DFT results

Task: estimate the r2SCAN+rVV10 result for NiCp2 adsorbed on bare RuAl(110) (coverage 1.00 per nm², intact) (remark: partly dissociated, with a bond stretched by over 18%).
Answer: adsorbate charge state from Bader charge analysis (net charge, electron gain negative) -1.80 e, Φ(with adsorbate) − Φ(without adsorbate) -1.13 eV and unsigned net spin moment of the adsorbate by Hirshfeld population analysis 0.01 μ_B

Q: What does rev-vdW-DF2 give for CCHCHCHC adsorbed on Mo(110)?
A: The sum of net atomic Bader charges over the adsorbate is -1.88 e, the adsorbate-induced work function change, one adsorbate per 1.12 nm² is -0.29 eV and the wavenumber of the stiffest harmonic adsorbate mode is 3049 cm⁻¹.